Task: estimate the r2SCAN+rVV10 result for the reaction O-[C4H12NSi]* + MoO2Cl2 → O-MoOCl2(O[C4H12NSi])* at a full inhibitor layer of bis(dimethylamino)dimethylsilane (bound by SiMe2(NMe2)2 + H* → SiC4H12N* + C2H7N; 2.1 per nm²) on amorphous SiO2 with 4.1 OH/nm² (1.45 nm² cell) (remark: one patch of a glass that a learned potential made; the slab has a lower form).
Answer: transition-state Bader charge of the reacting Si atom 3.06 e and transition-state Bader charge of the reacting Mo atom 2.56 e